Calculated properties

* 2×1-reconstructed Si(100) with OH and H sharing each dimer and no alternation of the OH side along the row, reaction O-H* + O-MoO2Cl* → (O)2MoO2* + HCl (later ligand exchange; following O-H* + MoO2Cl2 → O-MoO2Cl* + HCl; the grafted Mo is bonded to one O of the surface), 1.18 nm² supercell: transition-state theory on rev-vdW-DF2//r²SCAN+rVV10 (remark: r2SCAN+rVV10 missed its lab check on barriers) log10 of k in 1/s for the activated step at a temperature of 100 °C 2.2, log10 of k in 1/s for the activated step at a temperature of 200 °C 4.2, log10 of k in 1/s for the activated step at a temperature of 300 °C 5.5, log10 of k in 1/s for the activated step at a temperature of 400 °C 6.5
* (101) surface of α-cristobalite SiO2 with 4.9 Q³ silanols per nm², reaction O-H* + GeCl4 → O-GeCl3* + HCl (first ligand exchange), cell area 1.63 nm²: transition-state theory on r²SCAN+rVV10 (remark: this method missed its lab check on barriers; a higher saddle may lie on the way) log10(k/s⁻¹) from the adsorbed state at 300 °C 4.8, log10(k/s⁻¹) from the adsorbed state at 400 °C 5.8
* otherwise adsorbate-free Si(001)-(2×1) capped by one monolayer of Ge, reaction SiH2CH3* → SiH(CH3)* + H* (decomposition of an adsorbed fragment; the group's H moves to a surface Ge atom that is three or more bonds from its site, and its Si atom bonds to a surface Ge atom that is two bonds from its site) at the two atoms of one dimer (Ge-SiH2CH3 and Ge-H), 2.36 nm² supercell: transition-state theory on HSE06-D3(BJ)//r²SCAN+rVV10 (remark: r2SCAN+rVV10 missed its lab check on barriers; a state with two lone dangling bonds may have a lower, spin-polarized form; the saddle may be that of another motion) log10 of k in 1/s for the activated step at a temperature of 400 °C 1.2, log10 of k in 1/s for the activated step at a temperature of 600 °C 3.9, log10 of k in 1/s for the activated step at a temperature of 800 °C 5.5, log10 of k in 1/s for the activated step at a temperature of 1000 °C 6.6